Calculated properties

Compound & System & Method & Remark & Result \\
\hline
hydroxylated wurtzite ZnO(0001), with 5.6 bridging OH per nm² & reaction OH* + N2H4 → NHNH2* + H2O (surface group's replacement), 1.08 nm² cell & RPBE//r2SCAN+rVV10 & not checked against measurements; the polar slab has an unscreened field; the product isn't quite the equation's & ΔE$_{TS}$ with reactants at infinite separation as reference -0.54 eV; reverse reaction barrier relative to the adsorbed product state 0.07 eV \\
amorphous phase of Al$_{2}$SiO$_{5}$ & reaction Al-O + H2 → Al-H + H-O of one molecule with one Al-O bond, at one 1.92 Å bond picked for a low transition state, with the attacked Al bonded to 5 O, and the leaving O to 3 Al at angles of 124° and 127° to the bond & PBE0-D3(BJ) on r2SCAN+rVV10 geometries & barely checked against measurements; a learned potential made the glass; probably about 0.2 eV too low, to judge by coupled cluster on molecules; the search is unsure in glasses with a metal & E$_{TS}$ (vs. free gas + empty glass) 0.58 eV; activation energy relative to the molecule's lowest-energy state next to the bond 0.80 eV \\
anatase TiO$_{2}$(001) surface hydroxylated with 4.7 singly coordinated (terminal) OH per nm² & reaction O-H* + MgCp2 → O-Mg(C5H5)* + CpH (first ligand exchange), 1.28 nm² cell & HSE06-D3(BJ)//r2SCAN+rVV10 & r2SCAN+rVV10 missed its lab check on barriers; charge probably enters the slab's conduction band, so it's sensitive to the k-mesh and method & ΔE$_{TS}$ with reactants at infinite separation as reference -0.52 eV; reverse reaction barrier relative to the adsorbed product state 0.65 eV \\
amorphous SiOₓ with x = 1.75 (modelled as Si40O70) & reaction Si-O + H2 → Si-H + H-O of one molecule with one Si-O bond, at one 1.63 Å bond picked as typical, with the attacked Si bonded to 3 O and 1 Si, and the leaving O to 2 Si at an angle of 144° to the bond & r2SCAN on r2SCAN+rVV10 geometries & barely checked against measurements; the glass is a bond-switching model; probably about 0.2 eV too low, to judge by coupled cluster on molecules & E$_{TS}$ (vs. free gas + empty glass) 2.99 eV; activation energy relative to the molecule's lowest-energy state next to the bond 3.05 eV \\
hydrogenated amorphous silicon carbonitride (SiCN:H) with 21% H (modelled as Si46N32C26H28) & reaction Si-H + H2 → Si-H + H2 of one molecule with one Si-H bond, at one 1.46 Å bond picked as typical, with the attacked Si bonded to 1 H and 3 N, and the leaving H to 1 Si & r2SCAN+rVV10 & barely checked against measurements; the glass is a bond-switching model; other bonds change too; this glass's gap and easiest reactions may be those of defects; probably about 0.2 eV too low, to judge by coupled cluster on molecules & E$_{TS}$ (vs. free gas + empty glass) 2.44 eV; activation energy relative to the molecule's lowest-energy state next to the bond 2.33 eV \\
silylated a-SiO$_{2}$ (OSiMe3: 2.1 nm⁻², OH: 2.1 nm⁻²) & etch step (*O)3Si(OH) + HF(g) + NH3(g) → (*O)2SiF(OH) + *OH + NH3(g) (HF breaking the Si-O back bond, with NH3 as the proton's relay), at the Si that starts bonded to O at 1.60, O at 1.61, O at 1.62 and O at 1.65 Å, whose 1.61 Å bond breaks, 1.45 nm² cell & rev-vdW-DF2//r2SCAN+rVV10 & r2SCAN+rVV10 missed its lab check on barriers; a lower path may exist; one patch of a glass that a learned potential made; one site of one small amorphous model & saddle-point energy relative to the separated-reactant asymptote 0.21 eV; reverse activation barrier measured from an intermediate state 0.14 eV \\
porous carbon-doped oxide (SiCOH) with a methyl-to-silicon ratio of 2:3 (Si$_{27}$C$_{18}$O$_{45}$H$_{54}$ supercell) & reaction Si-O + CH3OH → Si-OCH3 + H-O of one molecule with one Si-O bond, at one 1.64 Å bond picked for a low transition state, with the attacked Si bonded to 3 O and 1 C, and the leaving O to 2 Si at an angle of 128° to the bond & r2SCAN on r2SCAN+rVV10 geometries & barely checked against measurements; the glass is a bond-switching model; probably about 0.2 eV too low, to judge by coupled cluster on molecules & E$_{TS}$ (vs. free gas + empty glass) 1.10 eV; activation energy relative to the molecule's lowest-energy state next to the bond 1.35 eV \\
amorphous GeSe2 & reaction Ge-Se + NH3 → Ge-NH2 + H-Se of one molecule with one Ge-Se bond, at one 2.4 Å bond picked as typical, with the attacked Ge bonded to 4 Se, and the leaving Se to 2 Ge at an angle of 101° to the bond & r2SCAN+rVV10 & barely checked against measurements; a learned potential made the glass; probably about 0.2 eV too low, to judge by coupled cluster on molecules; the highest of 2 saddles; a higher saddle may lie on the way & E$_{TS}$ (vs. free gas + empty glass) 1.44 eV; activation energy relative to the molecule's lowest-energy state next to the bond 1.06 eV \\
amorphous phase of Si$_{4}$O$_{5}$N$_{2}$ & reaction Si-N + H2 → Si-H + H-N of one molecule with one Si-N bond, at one 1.71 Å bond picked as typical, with the attacked Si bonded to 1 O and 3 N, and the leaving N to 3 Si at angles of 113° and 119° to the bond & r2SCAN on r2SCAN+rVV10 geometries & barely checked against measurements; a learned potential made the glass; probably about 0.2 eV too low, to judge by coupled cluster on molecules; the attacked bond doesn't fully break & E$_{TS}$ (vs. free gas + empty glass) 2.71 eV; activation energy relative to the molecule's lowest-energy state next to the bond 2.68 eV \\
hydrogenated amorphous silicon, with 10% H (modelled as H12Si108) & reaction Si-Si + H2S → Si-SH + H-Si of one molecule with one Si-Si bond, at one 2.36 Å bond picked as typical, with the attacked Si bonded to 4 Si, and the leaving Si to 4 Si at angles of 88°, 102° and 111° to the bond & r2SCAN on r2SCAN+rVV10 geometries & barely checked against measurements; a learned potential made the glass; other bonds change too; some cells of the glass have a lower form; probably about 0.2 eV too low, to judge by coupled cluster on molecules & E$_{TS}$ (vs. free gas + empty glass) 3.14 eV \\
carbon-bridged OSG (SiCOH) with bridging CH$_{2}$:O = 1:3 (model Si$_{32}$C$_{16}$O$_{48}$H$_{32}$) & reaction Si-C + H2S → Si-SH + H-C of one molecule with one Si-C bond, at one 1.85 Å bond picked for a low transition state, with the attacked Si bonded to 2 O and 2 C, and the leaving C to 2 H and 2 Si at angles of 106°, 111° and 114° to the bond & rev-vdW-DF2 on r2SCAN+rVV10 geometries & barely checked against measurements; the glass is a bond-switching model; probably about 0.2 eV too low, to judge by coupled cluster on molecules & E$_{TS}$ (vs. free gas + empty glass) 1.74 eV; activation energy relative to the molecule's lowest-energy state next to the bond 2.31 eV \\
phosphosilicate glass with one P to eight Si (modelled as Si32P4O74) & reaction P=O + HCl → P(Cl)-OH of one molecule with one P=O bond, at one 1.45 Å bond picked as typical, with the attacked P bonded to O at 1.45, O at 1.57, O at 1.57 and O at 1.58 Å, and the double bond's O to 1 P & r2SCAN+rVV10 & barely checked against measurements; the glass is a bond-switching model; probably about 0.2 eV too low, to judge by coupled cluster on molecules & E$_{TS}$ (vs. free gas + empty glass) 1.05 eV; activation energy relative to the molecule's lowest-energy state next to the bond 1.30 eV \\
borophosphosilicate glass (Si$_{28}$B$_{6}$P$_{4}$O$_{75}$, B:P:Si = 3:2:14) & reaction Si-O + H2S → Si-SH + H-O of one molecule with one Si-O bond, at one 1.62 Å bond picked as typical, with the attacked Si bonded to 4 O, and the leaving O to 2 Si at an angle of 143° to the bond & r2SCAN+rVV10 & barely checked against measurements; the glass is a bond-switching model; probably about 0.2 eV too low, to judge by coupled cluster on molecules & E$_{TS}$ (vs. free gas + empty glass) 2.10 eV; activation energy relative to the molecule's lowest-energy state next to the bond 1.73 eV \\
amorphous phase of HfSiO$_{4}$ & reaction Hf-O + H2S → Hf-SH + H-O of one molecule with one Hf-O bond, at one 2 Å bond picked for a low transition state, with the attacked Hf bonded to 6 O, and the leaving O to 1 Si and 1 Hf at an angle of 164° to the bond & rev-vdW-DF2 on r2SCAN+rVV10 geometries & barely checked against measurements; a learned potential made the glass; other bonds change too; probably about 0.2 eV too low, to judge by coupled cluster on molecules; the search is unsure in glasses with a metal; the attacked bond doesn't fully break; a higher saddle may lie on the way & E$_{TS}$ (vs. free gas + empty glass) -0.13 eV; activation energy relative to the molecule's lowest-energy state next to the bond 0.72 eV \\
amorphous Si2N2O with 1.7 NH2, 3.4 OH and 3.4 NH per nm² & etch step (*NH)(*O)SiF2 + HF(g) + HF(g) → (*NH)SiF3 + *OH + HF(g) (HF breaking the Si-O back bond, with a second HF as the proton's relay; once the site has reacted with 1 HF), at the Si that starts bonded to F at 1.58, F at 1.60, O at 1.62 and N at 1.68 Å, whose 1.62 Å bond breaks, 1.18 nm² cell & HSE06-D3(BJ)//r2SCAN+rVV10 & r2SCAN+rVV10 missed its lab check on barriers; a higher saddle may lie on the way; its edge-sharing tetrahedra may be unusually reactive; one patch of a glass that a learned potential made; one site of one small amorphous model; the saddle covers only a later part of the step; the surface is metastable, as it has a lower form & saddle-point energy relative to the separated-reactant asymptote 0.36 eV \\
β-Si3N4(0001) with 6.0 OH and 6.0 NH per nm² & etch step (*N)2(*NH)Si(OH) + HF(g) + NH3(g) → (*N)2SiF(OH)···*NH2 + NH3(g) (HF adding across the Si-N back bond (to *NH), with NH3 as the proton's relay), 1.50 nm² cell & HSE06-D3(BJ)//r2SCAN+rVV10 with a ωB97M-V cluster correction & r2SCAN+rVV10 missed its lab check on barriers; a higher saddle may lie on the way; a lower path may exist; the saddle covers only a later part of the step; the surface is metastable, as it has a lower form & saddle-point energy relative to the separated-reactant asymptote 0.18 eV \\
amorphous SiOCN with 11% H (modelled as Si40O40N18C10H14) & reaction Si-O + HCl → Si-Cl + H-O of one molecule with one Si-O bond, at one 1.62 Å bond picked for a low transition state, with the attacked Si bonded to 3 O and 1 N, and the leaving O to 2 Si at an angle of 111° to the bond & rev-vdW-DF2 on r2SCAN+rVV10 geometries & barely checked against measurements; the glass is a bond-switching model; probably about 0.2 eV too low, to judge by coupled cluster on molecules; the attacked bond doesn't fully break & E$_{TS}$ (vs. free gas + empty glass) 0.58 eV; activation energy relative to the molecule's lowest-energy state next to the bond 0.92 eV \\
amorphous phase of La$_{2}$Si$_{2}$O$_{7}$ & reaction Si-O + H2 → Si-H + H-O of one molecule with one Si-O bond, at one 1.61 Å bond picked as typical, with the attacked Si bonded to 4 O, and the leaving O to 1 Si and 2 La at angles of 95° and 139° to the bond & r2SCAN+rVV10 & barely checked against measurements; a learned potential made the glass; other bonds change too; probably about 0.2 eV too low, to judge by coupled cluster on molecules; the search is unsure in glasses with a metal; the attacked bond doesn't fully break & E$_{TS}$ (vs. free gas + empty glass) 2.56 eV \\
amorphous phase of Y$_{2}$Si$_{2}$O$_{7}$ & reaction Si-O + HF → Si-F + H-O of one molecule with one Si-O bond, at one 1.67 Å bond picked as typical, with the attacked Si bonded to 4 O, and the leaving O to 2 Si at an angle of 123° to the bond & r2SCAN+rVV10 & barely checked against measurements; a learned potential made the glass; other bonds change too; probably about 0.2 eV too low, to judge by coupled cluster on molecules; the search is unsure in glasses with a metal; the highest of 2 saddles; the H passes by way of another atom; a higher saddle may lie on the way & E$_{TS}$ (vs. free gas + empty glass) 1.42 eV; activation energy relative to the molecule's lowest-energy state next to the bond 2.46 eV \\
La$_{2}$O$_{3}$ (0001) (hexagonal, hydroxylated, 10.0 OH/nm²) & reaction O-H* + TiCl4 → O-TiCl3* + HCl (first ligand exchange), 1.20 nm² cell & HSE06-D3(BJ)//r2SCAN+rVV10 & r2SCAN+rVV10 missed its lab check on barriers; the products lie above the transition state; the saddle covers only part of the step & ΔE$_{TS}$ with reactants at infinite separation as reference -3.14 eV \\
Si$_{28}$B$_{24}$N$_{54}$C$_{8}$H$_{10}$ model of amorphous SiBCN with 8 at.% hydrogen & reaction Si-N + CH3OH → Si-OCH3 + H-N of one molecule with one Si-N bond, mean over 3 typical bonds & rev-vdW-DF2 on r2SCAN+rVV10 geometries & barely checked against measurements; the glass is a bond-switching model; this glass's gap and easiest reactions may be those of defects; probably about 0.2 eV too low, to judge by coupled cluster on molecules; many such bonds gave no path; at some sites the attacked bond doesn't fully break & E$_{TS}$ (vs. free gas + empty glass) 2.66 eV; activation energy relative to the molecule's lowest-energy state next to the bond 2.72 eV \\
amorphous Ga2O3 & reaction Ga-O + NH3 → Ga-NH2 + H-O of one molecule with one Ga-O bond, lowest found in a search over such bonds & PBE0-D3(BJ) on r2SCAN+rVV10 geometries & barely checked against measurements; a learned potential made the glass; probably about 0.2 eV too low, to judge by coupled cluster on molecules; the search is unsure in glasses with a metal; the attacked bond doesn't fully break; includes a lasting rearrangement of the glass & E$_{TS}$ (vs. free gas + empty glass) -0.21 eV \\
amorphous phase of Al$_{3}$O$_{3}$N & reaction Al-N + NH3 → Al-NH2 + H-N of one molecule with one Al-N bond, lowest found in a search over such bonds & rev-vdW-DF2 on r2SCAN+rVV10 geometries & barely checked against measurements; a learned potential made the glass; probably about 0.2 eV too low, to judge by coupled cluster on molecules; the search is unsure in glasses with a metal; the molecule may have easier ways to react & E$_{TS}$ (vs. free gas + empty glass) 1.35 eV \\
fluorosilicate glass (SiOF) with 7% F (modelled as Si36F8O68) & reaction Si-F + H2S → Si-SH + HF of one molecule with one Si-F bond, mean over 3 typical bonds & r2SCAN on r2SCAN+rVV10 geometries & barely checked against measurements; the glass is a bond-switching model; probably about 0.2 eV too low, to judge by coupled cluster on molecules & E$_{TS}$ (vs. free gas + empty glass) 2.08 eV; activation energy relative to the molecule's lowest-energy state next to the bond 1.85 eV \\
amorphous GeO2 & reaction Ge-O + HBr → Ge-Br + H-O of one molecule with one Ge-O bond, at one 1.76 Å bond picked as typical, with the attacked Ge bonded to 4 O, and the leaving O to 2 Ge at an angle of 116° to the bond & r2SCAN on r2SCAN+rVV10 geometries & barely checked against measurements; a learned potential made the glass; probably about 0.2 eV too low, to judge by coupled cluster on molecules; the highest of 2 saddles; the attacked bond doesn't fully break & E$_{TS}$ (vs. free gas + empty glass) 0.86 eV; activation energy relative to the molecule's lowest-energy state next to the bond 0.56 eV \\
Si(111), with one Cl on each top Si atom & etch step (*Si)3SiCl + Br(g) → (*Si)2SiBrCl + *Si• (Br• breaking the Si-Si back bond), 1.15 nm² cell & HSE06-D3(BJ)//r2SCAN+rVV10 with a CCSD(T) cluster correction & this method missed its lab check on barriers; semilocal DFT tends to lower or remove radicals' barriers; without the halogen atom's spin-orbit coupling & saddle-point energy relative to the separated reactants 1.29 eV \\
amorphous Si-O-C network in which 9% of the atoms are C and none are H (model stoichiometry Si$_{42}$C$_{10}$O$_{64}$) & reaction Si-C + HBr → Si-Br + H-C of one molecule with one Si-C bond, at one 1.97 Å bond picked for a low product, with the attacked Si bonded to 3 O and 1 C, and the leaving C to 4 Si at angles of 100°, 110° and 111° to the bond & r2SCAN+rVV10 & barely checked against measurements; the glass is a bond-switching model; other bonds change too; probably about 0.2 eV too low, to judge by coupled cluster on molecules; the highest of 2 saddles; a higher saddle may lie on the way & E$_{TS}$ (vs. free gas + empty glass) 1.39 eV; activation energy relative to the molecule's lowest-energy state next to the bond 1.84 eV \\
hydrogenated amorphous silicon carbide (SiC:H) with 42% H (modelled as Si40C44H60) & reaction Si-H + CH3OH → Si-OCH3 + H2 of one molecule with one Si-H bond, at one 1.48 Å bond picked as typical, with the attacked Si bonded to 1 H and 3 C, and the leaving H to 1 Si & r2SCAN on r2SCAN+rVV10 geometries & barely checked against measurements; the glass is a bond-switching model; probably about 0.2 eV too low, to judge by coupled cluster on molecules & E$_{TS}$ (vs. free gas + empty glass) 2.86 eV; activation energy relative to the molecule's lowest-energy state next to the bond 2.49 eV \\